| formula | case | functional | remark | result |
|---|---|---|---|---|
| formation of SiH2Cl* and H* from SiH3Cl* on the Ni/Si-terminated NiSi(111) slab with CH2CHCH2 preadsorbed at a surface density of 1.7 nm⁻² | 1.16 nm² cell | RPBE//rev-vdW-DF2 | not checked against measurements | surface reaction energy ΔE, each adsorbate in its own cell -1.22 eV |
| the reaction cyclo[CH(O)CHCH2CH2CHCH]* → chd* + O* on Rh(100) | chd: 1,3-cyclohexadiene | rev-vdW-DF2 | not checked against measurements | surface reaction energy ΔE, each adsorbate in its own cell -0.63 eV |
| amorphous-phase GeSe | reaction Ge-Ge + H2 → Ge-H + H-Ge of one molecule with one Ge-Ge bond, at one 2.65 Å bond picked for a low transition state, with the attacked Ge bonded to 2 Se and 2 Ge, and the leaving Ge to 2 Se and 2 Ge at angles of 92°, 114° and 116° to the bond | rev-vdW-DF2 on r2SCAN+rVV10 geometries | the same calculation in r2SCAN+rVV10 missed its lab check on reaction energies; a learned potential made the glass | ΔE_rxn (vs. free molecule + empty glass, negative = favourable) 1.01 eV |
| OH-terminated amorphous HfO2 (6.7 OH/nm²) | reaction O-H* + Ta(NtBu)(NEt2)3 → O-Ta(NtBu)(NEt2)2* + HNEt2 (first ligand exchange), 1.19 nm² cell | HSE06-D3(BJ)//r2SCAN+rVV10 | not checked against measurements; one patch of a glass that a learned potential made; other bonds change too | reaction energy from separated reactants to separated products -2.03 eV; E(adsorbed products) − E(separated reactants), before desorption -2.67 eV; product desorption energy 0.64 eV |